| compound | system | method | remark | result |
|---|---|---|---|---|
| methylated amorphous SiO2 as a model for SiOCH, with 2.8 Si–CH3 nm⁻² and 1.4 OH nm⁻² | bis(ethylcyclopentadienyl)ruthenium adsorbed on a full inhibitor layer of (dimethylamino)trimethylsilane (bound by SiMe3(NMe2) + H* → SiC3H9* + C2H7N; 0.7 per nm²), 1.45 nm² cell | transition-state theory on optB88-vdW//r2SCAN+rVV10 | not checked against measurements; one patch of a glass that a learned potential made; the slab may have a lower form; with estimated vibrations | activation energy for molecular desorption from the Arrhenius equation at 250 °C 0.87 eV; log10 of the molecular desorption rate constant in s⁻¹ at 150 °C 7.9; log10 of the molecular desorption rate constant in s⁻¹ at 250 °C 9.9; log10 of the molecular desorption rate constant in s⁻¹ at 350 °C 11.2 |
| O-site Cl in amorphous In-Ga mixed oxide ([In]:[Ga] = 1:1) | at an O site originally bonded to Ga at 1.84 Å, Ga at 1.86 Å, In at 2.08 Å | HISS | a learned potential made the glass; not checked against measurements; one site in one model; includes a lasting rearrangement of the glass | energy change on filling the oxygen vacancy from ½Cl2 (charge 0 before and +1 after, Fermi level at the conduction band edge, negative if favourable) -1.99 eV; energy change on filling the oxygen vacancy from ½Cl2 (charge +2 before and +1 after, Fermi level at the conduction band edge, negative if favourable) -1.67 eV |
| F-43m phase of SiGe with Pb-for-Si substitution at 6.25% of the Si positions (doping level 1.5×10²¹ cm⁻³) | ordered alloy, periodic array of neutral dopants, at the undoped r2SCAN lattice, no spin-orbit coupling | TASK on r2SCAN geometries | not checked against measurements | conduction-band velocity normalised to the undoped value, after correction for supercell folding, at the energy to which one electron per dopant would fill the band 1.01; spectral weight of the unfolded conduction band at the hypothetical E_F for n = N_dopant 92 %; Pb contribution to the conduction band at the energy reached by filling it with one electron per dopant 5.0 %; site-projected conduction-band weight (replaced atom, before doping, at the level reached with one electron per dopant) 3.0 % |
| gas-phase reaction Ir(CH2CHCHCH2)Cp → IrCp + CH2CHCHCH2 | - | ωB97M-V//PBE0-D3(BJ) | not checked against measurements | 298 K enthalpy of reaction 450.8 kJ/mol |